Calculated properties

Q: What does DFT (PBE) give for CuInPd (#156) (in the AgCuIn lattice)?
A: The mean nearest-neighbour distance is 2.759 Å and the average Pd-site bond length (14 nearest neighbors) is 3.022 Å.

Q: What does DFT (PBE) give for a two-dimensional crystal of AuCl (biaxially strained in plane by -1%) (remark: doubtful)?
A: The mean nearest-neighbour distance is 2.369 Å, the thickness d from the bottommost to the topmost atom is 3.636 Å, the distance from chlorine to the closest atom in its first coordination shell is 2.369 Å and the largest Cl–ligand distance in the first coordination shell is 2.369 Å.